Computed values

HSE06 predicts that the (100) surface of Ra2MgF6 (space group I4/mmm) (8.2 Å film) has an ionisation energy of 8.56 eV.
r2SCAN predicts that a Ga atom occupying a Pt lattice site in Sr2TiPtO6 (space group I4/m, tetragonal) (1/4 substitution) has a lattice constant a of 5.519 Å, a lattice parameter c of 7.893 Å, an average nearest-neighbor distance at the 6-coordinate dopant site of 1.990 Å and a volume change per atom of -0.586 %.
PBEsol predicts that a (110)-oriented surface of PtAu3 (space group P4/mmm, tetragonal) (6.1 Å thick film) has a specific surface energy of 1.44 J/m².
r2SCAN predicts that a (010)-oriented surface of Mg2NiGa3 (space group Cmcm, orthorhombic) (4.2 Å thick film) has a ⟨d_NN⟩ of 2.572 Å, a film thickness (nucleus to nucleus) of 2.893 Å and a smallest interatomic separation of 2.311 Å.
r2SCAN gives the (11-20) surface of PtNi2Si4 (space group R-3m) (3.7 Å film) a ⟨d_NN⟩ of 2.265 Å, a film thickness (nucleus to nucleus) of 2.064 Å and a smallest interatomic separation of 2.245 Å.
AM05 predicts that Sr8SiGe3O16 (space group P1, triclinic) (remark: doubtful: it includes the strain energy of another functional's geometry) has a ΔH_mix relative to Sr2SiO4 (P21/c) and Sr2GeO4 (P21/c) of 3.512 meV/atom.
LDA gives CdBiO3 (space group R3, rhombohedral) a cell volume per atom of 14.2 Å^3/atom.
LDA gives a (11-20)-oriented surface of Mg4Pd3Au (space group R-3m, rhombohedral) (11.2 Å thick film) a vacuum work function of 4.02 eV.